Simulation summary

Task: estimate the r2SCAN ΔSCF on r2SCAN+rVV10 geometries result for a surface In atom (bonded to 3 P, and to C of the adsorbate; 0.1 Å below the adsorbate-free surface's top heavy atom) beside reacted GaMe3 (split into C2H6Ga (on P) and CH3 (on In)) on bare InP(110) (coverage 0.68 per nm²) (remark: its lab check passed, but had no case like this; its calibration, in a metal, may not carry over; other products may be lower).
Answer: In 3d5/2 core-level binding energy (CLBE, from the surface's pre-adsorption vacuum level, aligned to one measured peak) 448.82 eV

Q: What does optB88-vdW//rev-vdW-DF2 give for MoOI₄/t-MoSi₂(112) (Si-terminated) (remark: the same calculation in rev-vdW-DF2 missed its lab check; the surface itself rearranges; some starts fell apart, so it may be short-lived)?
A: The chemisorption or physisorption energy (negative if bound) is -4.14 eV and the formation energy taking Mo(s), HI(g), H₂O(g) and H₂(g) as the reference states is -5.47 eV.

Q: What does HSE06 on r2SCAN geometries give for C (Fd-3m) (in shear on (111) along [1-10], other stresses relaxed) (remark: the same calculation in r2SCAN missed its lab check)?
A: The theoretical strength in shear τ_th (estimated at the strain of the r²SCAN stress peak) is 118.8 GPa.

Q: What does r2SCAN+rVV10 give for a polar o-phase (Pca21) HfO₂ (001) film with 6 layers of metal ions and vacuum on both sides (polar axis c, 1×2 cell, with 1 × (F⁻ added on the positive face and O replaced by F on the negative face) per 52 Å² cell) (remark: not checked against measurements; includes the effect of the field from its faces' net charge; rough, as the bare film leaves this phase)?
A: The energy change ΔE on adding charges to the faces of the bare film by uptake of HF and loss of H₂O (per pair, negative when favoured) is -0.292 eV.

Q: What does r2SCAN+rVV10 give for an O atom (in C2H6AlO3; bonded to C and O; accepting an H bond from O) of the adsorbed product of the step O-AlMe2* + O3 → O-AlMe(CH2-OOOH)* (earlier: AlMe3 monomer binds at O-H and loses Me as CH4) on (0001)-oriented α-Al₂O₃ with its surface hydroxylated to 15.3 bridging OH per nm² (coverage 0.73 per nm²) (remark: the product may have lower forms)?
A: The O-C bond distance is 1.44 Å, the bonded O–O distance is 1.47 Å, the acceptor···H separation in the H bond accepted from O–H is 1.88 Å and the z − z(top heavy atom of the adsorbate-free surface) is 2.7 Å.

Q: What does r²SCAN give for Zr on Dy's site in Dy2O3 (Ia-3) (on the 8a site with 6 O neighbours at a mean 2.28 Å)?
A: The Bader charge of the Zr atom in charge state +1 is 2.66 e.

Task: estimate the ωB97M-V/SMD//B3LYP-D4 result for Ge–Si bond oxidation in Ge(SiH₃)(OH)₂-SiH₃ (SiGe cluster model) by aqueous H₂O₂ (no further explicit waters, etchant at 1 mol/L, one-step oxidation) (remark: this method missed its lab check).
Answer: relative electronic energy of the pre-reactive complex (separated reactants set to zero) -29.7 kJ mol⁻¹ and ΔE_elec of the product complex vs. separated reactants -491.3 kJ mol⁻¹

Q: What does CCSD(T)//PBE0-D3(BJ) give for the gas-phase reaction GaH2(NEtMe) → GaH2(NHMe) + C2H4 (remark: not checked against measurements)?
A: The H_TS − H_reactants at 298 K, single step is 302.6 kJ mol⁻¹.

Q: What does rev-vdW-DF2 give for NH₂NH(ads) on Ir(111) with an initial acetylacetonate coverage of 1.9 per nm² (1.61 nm² cell, acac: acetylacetonate) (remark: this method missed its lab check on clean surfaces; the clean surface's cell may differ in width)?
A: The adsorption energy difference from the bare surface (positive if weaker) is 0.36 eV.

Task: estimate the r2SCAN+rVV10 result for a single NO molecule on freestanding monolayer h-BN with a pore formed by removing one N atom and its three neighbors and replacing the 6 edge atoms with O.
Answer: vibrational zero-point correction to the saddle-point energy for permeation, measured from the free gas 0.060 eV

Task: estimate the r²SCAN result for an O atom (neighbours Zn at 2.05 Å (which has 5 O), In at 2.12 Å (5 O), In at 2.17 Å (5 O), Zn at 2.19 Å (4 O); 2.44 Å from the defect) at an O vacancy holding two H (charge 0; as two H on metals; the missing O was bonded to 1 In and 3 Zn; nearest metals Zn at 1.9 Å, Zn at 1.9 Å, In at 2.1 Å, Zn at 2.2 Å and In at 3.6 Å) in amorphous indium gallium zinc oxide with an atomic ratio of In:Ga:Zn = 5:1:6 (remark: such values missed their lab check; a learned potential made the glass).
Answer: ¹⁷O quadrupole coupling constant (C_Q) -3.11 MHz and EFG asymmetry parameter η 0.76

Task: estimate the r²SCAN result for P migration by the interstitial mechanism in CuAl2 (I4/mcm) (at the highest saddle for diffusion in three dimensions, P next to 3 Cu and 3 Al, host Al displaced off the lattice sites) (remark: rough, from a coarse k-mesh).
Answer: relaxation volume ΔV_rel 24.9 Å3